[RPBE//rev-vdW-DF2] an adlayer of OH on Al-terminated D023-ZrAl3(110), 1.47 nm² cell (remark: not checked against measurements; the surface itself rearranges): mean reaction energy per adsorbate for forming the adlayer from H2O(g) and H2(g), at 10.2 nm⁻² = -1.08 eV, mean reaction energy per adsorbate for forming the adlayer from H2O(g) and H2(g), at 12.2 nm⁻² = -1.05 eV, mean reaction energy per adsorbate for forming the adlayer from H2O(g) and H2(g), at 14.3 nm⁻² = -1.01 eV, mean reaction energy per adsorbate for forming the adlayer from H2O(g) and H2(g), at 16.3 nm⁻² = -0.97 eV